DFT results

At the GGA-PBEsol level, Re on Si's site in diamond cubic Si (space group Fd-3m) (charge -1) (remark: from a small supercell, whose images affect the defect strongly) shows a shortest Re–Si distance around Re (×4) of 2.33 Å and a longitudinal force constant Φ_L(Re–Si) for the 4 Si atoms nearest to Re of 12.6 eV/Å².